Task: estimate the rev-vdW-DF2 result for the band of the Ge-H stretch of GeH bonded to three Ge (one mode per cell) at the reacting site before the step AsH3(g) + H* → AsH2* + H2(g) (at a surface Ge atom) on H-covered Ge(111) (1.2 nm² cell) (remark: not checked against measurements).
Answer: out-of-plane IR intensity per cell 24 km/mol

Q: What does scalar-relativistic r²SCAN give for an isolated N⁰–I⁰ atom pair (lowest-energy state found, separate α and β spatial orbitals)?
A: The number of spin-up minus spin-down electrons with the atoms 0.2 Å apart is 0.00, the number of spin-up minus spin-down electrons with the atoms 0.25 Å apart is 0.00, the number of spin-up minus spin-down electrons with the atoms 0.3 Å apart is 0.00, the number of spin-up minus spin-down electrons with the atoms 0.35 Å apart is 0.00, the number of spin-up minus spin-down electrons with the atoms 0.4 Å apart is 2 and the number of spin-up minus spin-down electrons with the atoms 0.45 Å apart is 2.

Task: estimate the r²SCAN-D4/SMD//B3LYP-D4 with 12 explicit outer waters result for the uptake of Cl⁻ and H⁺ by [HfCl3(OH)3]²⁻ in water to form [HfCl4(OH)2]²⁻ with loss of H2O (remark: not checked against measurements, and ωB97M-V/SMD's mean absolute error on binding constants is 1.8 log units).
Answer: common logarithm of the reaction equilibrium constant at 25 °C -1.2

Task: estimate the scalar-relativistic PBE0 result for an isolated Br⁰–Sb⁰ atom pair (zero of energy at infinitely separated atoms, lowest electronic state obtained) (remark: not checked against measurements).
Answer: potential energy of interaction with the atoms 2.2 Å apart -2.085 eV and potential energy of interaction with the atoms 2.4 Å apart -2.776 eV

Q: What does LAK on r²SCAN geometries give for an O atom (bonded to 1 In and 2 Ga; 2.35 Å from the defect) at interstitial H (charge +1; as a hydroxyl; nearest metals Zn at 2.4 Å, In at 2.4 Å, Zn at 2.5 Å, Zn at 2.7 Å and Zn at 2.7 Å) in amorphous multicomponent oxide with In, Ga and Zn cations in a mole ratio of 1:3:2 (remark: such values missed their lab check; a learned potential made the glass)?
A: The oxygen-17 quadrupolar coupling C_Q is 4.95 MHz.

Task: estimate the RPBE on rescaled rev-vdW-DF2 geometries result for B in place of one Rh atom in the top plane of the Rh(111) surface (B relaxes off the site) (remark: the same calculation in rev-vdW-DF2 missed its lab check on pure metals).
Answer: energy change on replacing one rhodium atom with boron drawn from gaseous BH3 less 3/2 H2, the removed atom going to solid rhodium -0.44 eV and energy change on moving the impurity to this site from an equivalent site 4.3 Å below the surface -0.75 eV

Q: What does DFT-r2SCAN give for substitutional Cl on Al sites at the (101)[010] symmetric tilt grain boundary of θ-phase CuAl2 (most stable solute configuration, Γ = 1/0.92 atoms/nm²) (remark: a lower structure of the clean boundary exists)?
A: The r_min(Cl–Al) measured from the solute is 2.38 Å, the r_min(Cl–Cu) measured from the solute is 2.95 Å, the q_Bader of the Cl solute is -1.00 e and the V_Voronoi of the Cl solute is 19.5 Å³.

Q: What does DD-RSH-CAM give for substitutional Er on the Zr site in zircon-type ZrSiO4 (remark: a lower state may be missing; a charge may not be stable; this method missed its lab check on levels)?
A: The luminescence band width at room temperature for capture of an electron by the defect with charge 0 is 0.84 eV.

Q: What does harmonic transition-state theory on RPBE//rev-vdW-DF2 give for the step WCl5* + H* → WCl4* + HCl* on the Si-terminated (112) facet of the tetragonal phase of WSi2 (remark: close to its periodic image, so may depend on the cell's size; only an estimate, as no saddle converged; a reactant or product has no intact minimum)?
A: The log10(k_f/s⁻¹) at 200 °C, per site at unit coverages is -9.6, the log10(k_f/s⁻¹) at 300 °C, per site at unit coverages is -5.5 and the log10(k_f/s⁻¹) at 400 °C, per site at unit coverages is -2.6.

Task: estimate the r²SCAN+rVV10 result for the reaction Si-CH3 + HCl → Si-Cl + CH4 of one molecule with one Si-CH3 bond in amorphous organosilicate dielectric (SiCOH) averaging 0.67 methyl groups per silicon atom (simulated as Si27C18O45H54) (one typical bond, r = 1.85 Å, θ(Si–C–X) = 108°/112°/113°, nearest neighbors of attacked Si: 3 O and 1 C, of leaving C: 3 H and 1 Si) (remark: not checked against measurements; the glass is a bond-switching model).
Answer: ΔE(free molecule + empty glass → pre-reaction complex) -0.40 eV

Q: What does PBEsol on HSE06 geometries give for substitutional B on the Si site neighboring substitutional N on the O site in alpha-quartz SiO2 (0 charge state, S = 1, near-C1 symmetry) (remark: such values missed their lab check; the ground state is unsure; HSE06, which gave the structure, may spread the hole too far; not corrected for spin contamination; values under 150 MHz may be the supercell's)?
A: The D_SS is 39265 MHz and the absolute value of the rhombic ZFS parameter E (spin-spin part) is 52 MHz.

Q: What does scalar-relativistic PBE0 give for an isolated H⁰–Sn⁰ atom pair (zero of energy at infinitely separated atoms, lowest electronic state obtained) (remark: not checked against measurements)?
A: The potential energy of interaction with the atoms 0.05 Å apart is 9349.8 eV, the potential energy of interaction with the atoms 0.07 Å apart is 5837.2 eV, the potential energy of interaction with the atoms 0.1 Å apart is 3391.1 eV, the potential energy of interaction with the atoms 0.125 Å apart is 2343.3 eV, the potential energy of interaction with the atoms 0.15 Å apart is 1706.6 eV and the potential energy of interaction with the atoms 0.2 Å apart is 1014.8 eV.